HSE06 run on rhombohedral B4C, at the r2SCAN geometry finished: calculated energy gap = 2.53 eV [lab value: band gap = 2.09 eV (boron carbide, exact stoichiometry not stated; later revised value)]